Relaxed structures from a DFT study of Zn on Al's site at the As core of the 30° Shockley partial in AlAs (F-43m)

They can include metastable forms and reference structures, such as a clean host or a free molecule. Learned potentials proposed many of the starting structures, and made any amorphous part.

The defect in the dipole's cell (Al287As288Zn, charge -3), relaxed in r2SCAN:
576
Lattice="21.4726 -19.6914 0.9582 20.3661 19.6914 -0.876 0 0 16.0645" pbc="T T T"
As 12.516 9.413 -0.38
Al 14.844 10.222 -0.255
Al 28.776 10.248 -0.306
As 17.213 6.132 -0.209
As 24.19 6.134 -0.174
Al 19.533 6.946 -0.174
Al 26.501 6.953 -0.228
As 19.515 9.406 -0.185
As 26.471 9.406 -0.229
Al 21.834 10.225 -0.177
As 14.876 12.69 -0.227
Al 24.159 13.509 -0.166
Al 24.259 3.678 -0.119
As 21.84 12.683 -0.138
Al 17.206 13.504 -0.149
As 17.265 15.965 -0.058
As 24.184 15.962 -0.084
Al 15.201 0.401 0.01
Al 22.087 0.4 0.025
Al 19.596 16.801 -0.032
Al 26.906 -2.864 0.223
Al 13.011 -2.908 0.26
As 29.342 -6.952 0.383
As 31.691 -3.598 0.371
Al 10.755 -6.299 0.466
Al 31.671 -6.086 0.473
As 10.779 -3.897 0.471
As 8.408 -7.008 0.605
Al 6.129 -2.882 0.737
Al 34.047 -2.822 0.83
As 6.176 -0.428 0.941
Al 3.933 0.431 0.992
As 41.228 -0.427 1.077
Al 38.947 0.411 1.137
As 34.211 -0.376 1.231
As 4.228 2.881 1.223
Al 6.622 3.632 1.266
As 6.666 6.116 1.38
Al 34.544 3.749 1.485
As 34.586 6.197 1.526
Al 9.02 6.918 1.522
As 32.235 3.022 1.639
Al 11.343 10.256 1.602
As 11.453 2.791 1.653
As 13.701 6.121 1.695
Al 29.955 7.011 1.661
As 29.943 9.451 1.682
As 9.61 -0.625 1.774
Al 13.738 3.644 1.789
Al 27.722 3.684 1.83
As 20.711 6.134 1.841
As 27.664 6.144 1.774
Al 16.022 6.939 1.784
Al 23.025 6.952 1.833
As 16.021 9.407 1.765
As 22.998 9.408 1.826
Al 18.346 10.222 1.822
Al 25.314 10.229 1.788
As 25.311 12.681 1.824
As 30.08 -0.429 1.92
As 18.465 2.861 1.883
As 25.421 2.859 1.895
Al 20.774 3.676 1.898
As 18.364 12.684 1.86
Al 20.688 13.508 1.879
Al 23.054 16.806 1.944
As 23.258 -0.422 2.044
Al 11.811 0.398 2.02
Al 18.622 0.407 2.031
Al 25.561 0.402 2.007
As 20.732 15.966 1.965
As 16.34 -0.421 2.052
As 18.745 -16.817 2.214
Al 21.064 -15.987 2.178
As 21.084 -3.693 2.183
Al 16.446 -2.874 2.192
Al 23.398 -2.877 2.184
As 21.141 -13.525 2.251
Al 16.529 -12.69 2.314
Al 23.471 -12.71 2.26
As 16.534 -10.237 2.34
As 23.493 -10.246 2.284
Al 18.848 -9.422 2.289
Al 25.826 -9.44 2.33
As 18.827 -6.966 2.272
As 25.814 -6.974 2.298
Al 14.194 -6.169 2.336
Al 21.142 -6.15 2.252
As 14.16 -3.72 2.274
As 28.097 -3.69 2.271
Al 30.42 -2.832 2.308
Al 32.212 0.669 2.305
Al 28.142 -6.151 2.367
Al 9.599 -3.007 2.425
As 30.493 -10.28 2.47
Al 11.909 -9.474 2.457
As 11.908 -7.046 2.472
As 32.839 -6.949 2.513
Al 7.258 -6.182 2.631
Al 35.182 -6.164 2.729
As 7.27 -3.741 2.701
As 35.237 -3.7 2.82
Al 37.592 -2.89 2.919
Al 7.558 0.343 2.892
As 2.778 -0.423 2.97
Al 0.511 0.42 3.032
As 37.807 -0.435 3.131
Al 35.51 0.369 3.227
As 7.839 2.794 3.282
As 35.659 2.851 3.452
Al 10.229 3.554 3.592
As 10.183 6.059 3.574
Al 33.432 7.012 3.554
As 12.513 9.41 3.635
Al 31.143 3.831 3.68
As 31.103 6.264 3.669
Al 12.506 6.922 3.679
Al 28.782 10.256 3.705
As 14.973 2.856 3.828
As 28.888 2.863 3.828
As 17.218 6.136 3.807
As 24.192 6.137 3.841
Al 19.537 6.948 3.843
Al 26.502 6.964 3.786
As 19.519 9.409 3.831
As 26.475 9.417 3.786
Al 14.844 10.225 3.761
Al 21.839 10.229 3.839
As 14.87 12.696 3.792
Al 24.168 13.517 3.846
As 21.947 2.857 3.919
Al 17.281 3.674 3.878
Al 24.252 3.679 3.895
As 21.849 12.687 3.875
Al 17.204 13.507 3.871
As 24.207 15.971 3.92
As 26.693 -0.421 4.047
Al 15.152 0.402 4.035
Al 22.08 0.401 4.037
Al 28.994 0.384 3.965
As 17.26 15.969 3.969
Al 19.596 16.803 3.991
As 12.881 -0.445 4.091
As 19.78 -0.417 4.059
As 22.207 -16.81 4.179
Al 17.595 -15.997 4.239
Al 24.55 -15.988 4.188
As 17.601 -3.691 4.215
As 24.579 -3.699 4.213
Al 19.905 -2.872 4.179
Al 26.899 -2.869 4.247
As 17.669 -13.532 4.306
As 24.628 -13.524 4.268
Al 19.987 -12.709 4.268
Al 26.98 -12.736 4.33
As 27 -10.258 4.349
As 20.005 -10.247 4.294
Al 22.327 -9.431 4.29
As 15.35 -6.966 4.348
As 22.311 -6.97 4.267
Al 24.635 -6.158 4.291
Al 17.657 -6.145 4.28
Al 12.983 -2.892 4.268
Al 15.373 -9.417 4.357
As 29.344 -6.95 4.4
As 31.704 -3.592 4.384
As 13.064 -10.236 4.464
Al 29.335 -9.433 4.451
Al 10.735 -6.201 4.467
Al 31.675 -6.085 4.487
As 10.716 -3.772 4.455
As 8.413 -6.994 4.616
Al 6.156 -2.861 4.742
Al 34.081 -2.855 4.834
As 6.247 -0.404 4.866
Al 32.278 0.669 4.894
Al 3.982 0.422 4.955
As 41.213 -0.424 5.119
Al 38.919 0.407 5.181
As 4.253 2.877 5.221
As 34.411 -0.446 5.269
Al 6.644 3.627 5.285
As 6.668 6.111 5.384
Al 34.565 3.755 5.482
As 34.595 6.202 5.536
Al 9.015 6.908 5.551
Al 11.346 10.253 5.62
As 11.437 2.806 5.691
As 32.276 3 5.658
As 13.705 6.128 5.719
Al 29.952 7.034 5.694
As 29.939 9.475 5.707
As 9.466 -0.554 5.761
Al 13.749 3.657 5.799
Al 27.715 3.694 5.819
As 27.662 6.155 5.788
Al 16.031 6.943 5.801
Al 23.026 6.952 5.85
As 16.024 9.409 5.779
As 23 9.409 5.843
Al 18.351 10.224 5.837
Al 25.315 10.234 5.805
As 25.311 12.685 5.84
As 18.466 2.86 5.908
As 25.415 2.863 5.907
Al 20.777 3.674 5.92
As 20.711 6.134 5.859
As 18.373 12.686 5.873
Al 20.698 13.512 5.893
As 30.274 -0.364 5.964
Al 25.529 0.405 6.033
As 20.756 15.971 5.977
Al 23.085 16.812 5.954
As 16.294 -0.414 6.081
As 23.236 -0.425 6.061
Al 11.645 0.358 6.063
Al 18.594 0.404 6.051
As 18.739 -16.82 6.233
Al 21.062 -15.99 6.197
As 21.079 -3.694 6.198
Al 16.419 -2.868 6.213
Al 23.392 -2.879 6.201
As 21.142 -13.527 6.269
Al 16.535 -12.686 6.327
Al 23.472 -12.709 6.277
As 23.496 -10.244 6.301
Al 18.849 -9.42 6.305
Al 25.829 -9.434 6.343
As 18.825 -6.965 6.287
As 25.823 -6.966 6.312
Al 21.139 -6.151 6.268
As 14.124 -3.694 6.299
As 28.123 -3.669 6.285
Al 30.451 -2.796 6.321
As 16.536 -10.233 6.354
Al 14.175 -6.143 6.357
Al 28.153 -6.136 6.383
Al 9.55 -2.853 6.448
As 30.497 -10.291 6.479
Al 11.89 -9.411 6.478
As 11.868 -6.963 6.495
As 32.836 -6.952 6.53
Al 7.255 -6.17 6.641
As 7.267 -3.735 6.712
Al 35.179 -6.165 6.756
As 35.225 -3.701 6.861
Al 37.578 -2.884 6.945
Al 7.551 0.375 6.881
As 2.863 -0.416 6.976
Al 0.575 0.415 7.04
As 37.757 -0.424 7.184
Al 35.461 0.432 7.31
As 7.811 2.823 7.32
As 35.659 2.891 7.477
Al 10.188 3.579 7.627
As 10.179 6.075 7.603
Al 33.428 7.008 7.558
Al 31.119 3.766 7.67
As 31.112 6.216 7.673
Al 12.508 6.925 7.707
As 12.514 9.411 7.655
Al 28.779 10.279 7.726
As 14.951 2.855 7.845
As 28.853 2.887 7.832
As 17.214 6.133 7.826
Al 26.503 6.965 7.805
As 19.519 9.409 7.848
As 26.476 9.422 7.804
Al 14.848 10.221 7.779
As 14.878 12.688 7.806
Al 29.026 0.436 7.915
As 21.954 2.858 7.938
Al 17.268 3.671 7.895
Al 24.26 3.682 7.913
As 24.193 6.14 7.859
Al 19.535 6.948 7.86
Al 21.84 10.232 7.855
As 21.853 12.691 7.893
Al 17.211 13.505 7.884
Al 24.173 13.522 7.865
As 24.218 15.979 7.945
As 26.727 -0.411 8.031
As 17.275 15.965 7.975
Al 19.611 16.801 8
As 12.787 -0.422 8.141
As 19.774 -0.42 8.068
Al 15.085 0.399 8.07
Al 22.073 0.401 8.055
As 22.226 -16.813 8.186
Al 24.57 -15.995 8.194
As 17.593 -3.693 8.223
As 24.586 -3.694 8.224
Al 19.899 -2.874 8.192
Al 17.603 -15.99 8.259
As 17.673 -13.526 8.322
As 24.635 -13.529 8.281
Al 19.99 -12.706 8.285
Al 26.981 -12.733 8.34
As 20.009 -10.245 8.308
Al 22.33 -9.429 8.305
As 22.315 -6.968 8.281
Al 24.639 -6.154 8.304
Al 17.652 -6.147 8.291
Al 12.939 -2.867 8.303
Al 26.907 -2.862 8.255
As 27 -10.257 8.36
Al 15.369 -9.419 8.368
As 15.344 -6.968 8.354
As 29.343 -6.958 8.414
As 31.691 -3.601 8.404
As 13.056 -10.233 8.461
Al 29.337 -9.441 8.464
Al 10.697 -6.106 8.507
Al 31.672 -6.09 8.506
As 10.638 -3.652 8.516
As 8.402 -6.971 8.638
Al 6.178 -2.873 8.762
Al 34.046 -2.824 8.863
As 6.359 -0.417 8.901
Al 4.066 0.415 8.985
As 41.255 -0.427 9.114
Al 38.966 0.409 9.172
As 4.255 2.877 9.24
As 34.206 -0.379 9.264
Al 6.623 3.67 9.315
As 6.662 6.143 9.404
Al 34.543 3.749 9.512
As 34.587 6.197 9.546
Al 9.014 6.917 9.589
Al 11.347 10.255 9.642
As 11.401 2.793 9.701
As 32.235 3.022 9.669
As 13.696 6.116 9.743
Al 29.956 7.024 9.692
As 29.94 9.467 9.711
Al 13.726 3.64 9.822
As 27.666 6.15 9.805
Al 16.023 6.936 9.822
As 16.02 9.404 9.799
Al 25.315 10.236 9.822
As 18.463 2.858 9.919
As 25.423 2.861 9.926
Al 20.773 3.674 9.932
Al 27.724 3.69 9.861
As 20.71 6.133 9.875
Al 23.025 6.953 9.866
As 22.999 9.41 9.859
Al 18.347 10.223 9.854
As 18.37 12.686 9.892
As 25.313 12.688 9.862
Al 20.696 13.512 9.91
As 30.079 -0.43 9.95
Al 25.562 0.404 10.035
As 20.752 15.972 9.997
Al 23.082 16.814 9.974
As 16.299 -0.42 10.079
As 23.26 -0.423 10.066
Al 18.593 0.402 10.056
As 18.753 -16.819 10.244
Al 21.073 -15.991 10.205
As 21.083 -3.694 10.208
Al 16.415 -2.873 10.222
Al 23.398 -2.878 10.212
Al 11.595 0.353 10.173
As 21.146 -13.529 10.282
Al 16.53 -12.69 10.341
Al 23.475 -12.711 10.291
As 23.495 -10.248 10.315
Al 18.849 -9.422 10.318
As 18.827 -6.967 10.296
As 25.815 -6.975 10.327
Al 21.142 -6.151 10.281
As 14.12 -3.703 10.302
As 28.098 -3.691 10.302
Al 30.421 -2.833 10.339
Al 32.209 0.67 10.336
As 16.535 -10.237 10.363
Al 25.827 -9.441 10.359
Al 28.143 -6.152 10.397
Al 14.174 -6.15 10.366
As 30.498 -10.284 10.499
Al 11.889 -9.413 10.476
As 11.865 -6.965 10.486
As 32.84 -6.951 10.546
Al 9.563 -2.845 10.634
Al 7.257 -6.166 10.672
Al 35.184 -6.165 10.763
As 7.271 -3.729 10.753
As 35.24 -3.701 10.852
Al 37.595 -2.891 10.949
As 2.872 -0.414 10.983
Al 7.49 0.412 10.972
Al 0.576 0.413 11.052
As 37.809 -0.435 11.157
As 9.646 -0.527 11.269
Al 35.511 0.369 11.255
As 7.772 2.859 11.338
As 35.662 2.852 11.479
As 10.171 6.062 11.629
Al 33.431 7.01 11.567
Al 10.176 3.554 11.667
Al 31.142 3.83 11.709
As 31.103 6.263 11.696
Al 12.495 6.916 11.731
As 12.511 9.406 11.673
Al 28.781 10.254 11.741
As 17.212 6.131 11.844
Al 26.502 6.963 11.818
As 26.473 9.416 11.819
Al 14.842 10.222 11.797
As 14.87 12.694 11.824
As 14.958 2.843 11.857
As 21.95 2.856 11.95
As 28.888 2.862 11.858
Al 17.268 3.669 11.908
Al 24.254 3.678 11.926
As 24.193 6.136 11.872
Al 19.532 6.946 11.877
As 19.517 9.406 11.864
Al 21.837 10.228 11.871
As 21.847 12.687 11.91
Al 17.204 13.507 11.902
Al 24.166 13.516 11.884
Al 28.993 0.383 11.995
As 17.263 15.969 11.999
As 24.203 15.972 11.967
Al 19.599 16.804 12.017
As 19.789 -0.42 12.068
As 26.692 -0.422 12.075
Al 15.159 0.389 12.1
Al 22.085 0.4 12.058
As 22.218 -16.814 12.203
Al 24.558 -15.994 12.21
As 17.603 -3.696 12.228
As 24.579 -3.701 12.242
Al 19.906 -2.874 12.202
As 12.893 -0.45 12.176
Al 17.599 -15.998 12.267
As 17.671 -13.533 12.334
As 24.634 -13.528 12.297
Al 19.989 -12.711 12.297
As 20.006 -10.248 12.322
Al 22.329 -9.432 12.321
As 22.312 -6.972 12.297
Al 24.636 -6.16 12.322
Al 17.658 -6.149 12.302
Al 12.978 -2.891 12.332
Al 26.899 -2.87 12.277
Al 26.979 -12.725 12.371
As 26.999 -10.25 12.38
Al 15.374 -9.422 12.379
As 15.352 -6.974 12.36
As 29.345 -6.948 12.428
As 31.704 -3.59 12.414
As 13.064 -10.239 12.457
Al 29.336 -9.43 12.483
Al 10.732 -6.203 12.546
Al 31.675 -6.083 12.52
As 10.708 -3.777 12.583
As 8.409 -6.998 12.656
Al 6.155 -2.871 12.785
Al 34.082 -2.854 12.864
Al 32.275 0.669 12.924
As 6.274 -0.415 12.954
Al 4.005 0.422 13.03
As 41.227 -0.422 13.125
Al 38.928 0.408 13.199
As 34.41 -0.444 13.296
As 4.226 2.881 13.258
Al 6.596 3.664 13.355
As 6.663 6.141 13.426
Al 34.566 3.754 13.508
As 34.594 6.201 13.555
Al 9.021 6.922 13.622
As 11.381 2.761 13.717
As 32.276 3 13.688
Al 29.95 7.02 13.724
As 29.94 9.457 13.736
Al 11.343 10.258 13.657
Al 13.691 3.607 13.82
As 13.684 6.095 13.76
As 27.659 6.147 13.818
Al 16.008 6.925 13.835
As 16.016 9.396 13.813
Al 25.31 10.223 13.838
As 18.469 2.86 13.933
As 25.414 2.859 13.938
Al 20.777 3.675 13.949
Al 27.714 3.688 13.851
As 20.711 6.133 13.89
Al 23.025 6.949 13.881
As 22.995 9.405 13.875
Al 18.342 10.216 13.869
As 18.365 12.679 13.906
As 25.302 12.673 13.878
Al 20.689 13.507 13.926
As 30.272 -0.364 13.995
As 20.739 15.966 14.011
Al 23.062 16.81 13.992
As 16.371 -0.428 14.095
As 23.236 -0.426 14.088
Al 11.594 0.345 14.139
Al 18.644 0.406 14.073
Al 25.529 0.401 14.063
Al 21.066 -15.992 14.224
As 21.08 -3.695 14.224
Al 16.449 -2.88 14.239
Al 23.393 -2.88 14.23
As 18.742 -16.819 14.262
As 21.142 -13.528 14.298
Al 23.474 -12.712 14.308
As 23.496 -10.246 14.332
Al 18.849 -9.422 14.333
As 18.825 -6.967 14.312
As 25.823 -6.967 14.346
Al 21.14 -6.152 14.297
As 14.164 -3.73 14.317
As 28.122 -3.669 14.316
Al 16.535 -12.688 14.354
As 16.536 -10.236 14.379
Al 25.83 -9.435 14.38
Al 14.198 -6.175 14.383
Al 28.153 -6.137 14.414
Al 30.45 -2.796 14.352
As 30.494 -10.277 14.509
Al 11.909 -9.478 14.493
As 11.912 -7.052 14.502
As 32.837 -6.947 14.561
Al 9.562 -3.006 14.645
Al 7.248 -6.198 14.683
Al 35.178 -6.163 14.787
As 7.241 -3.762 14.768
As 35.225 -3.698 14.891
Al 37.577 -2.881 14.973
As 2.821 -0.418 15.01
Al 7.335 0.434 15.034
Al 0.544 0.418 15.065
As 37.757 -0.42 15.203
As 9.528 -0.613 15.255
Al 35.461 0.435 15.336
As 7.771 2.835 15.332
As 35.657 2.895 15.508
As 10.172 6.066 15.633
Al 33.435 6.984 15.59
Zn 10.169 3.574 15.658
Al 31.119 3.759 15.702
As 31.113 6.207 15.705
Al 12.47 6.923 15.733
Al 29.024 0.433 15.948
As 14.956 2.849 15.866
As 28.852 2.883 15.865
Al 17.266 3.671 15.919
As 21.953 2.856 15.968
As 12.952 -0.461 16.101
As 19.795 -0.42 16.105
As 26.723 -0.413 16.065
As 22.211 -16.811 16.224
Al 24.554 -15.992 16.236
Al 19.913 -2.875 16.225
Al 17.603 -15.988 16.289
As 24.63 -13.526 16.316
Al 19.988 -12.706 16.315
As 20.006 -10.244 16.34
Al 22.329 -9.429 16.337
As 22.312 -6.967 16.313
Al 17.663 -6.153 16.324
Al 24.638 -6.155 16.338
As 17.612 -3.7 16.256
As 24.583 -3.694 16.258
As 17.67 -13.524 16.353
Al 26.98 -12.734 16.388
As 27 -10.257 16.4
Al 15.375 -9.434 16.401
As 15.359 -6.984 16.388
As 13.068 -10.266 16.493
Al 29.337 -9.435 16.499
